Calculated properties

substitutional Si replacing Hf at the monoclinic HfO$_{2}$ (100) twin boundary, solute on the Hf sublattice 1.9 Å from the boundary plane, charge state 0, coverage one atom per 1.10 nm² by DFT-r2SCAN (remark: not checked against measurements; the solute relaxes over 1 Å off that site) -> E$_{seg}$ relative to a substitutional site in bulk HfO$_{2}$ (negative if bound) 0.61 eV